{"compound": "NiAg2Sn2", "space_group": "P-6m2, #187", "system": "at the lattice parameters of NiCu2Sn2", "method": "PET-OMat-S (machine-learned potential)", "lowest optical phonon at the zone centre (negative if imaginary) [cm⁻¹]": 92.60}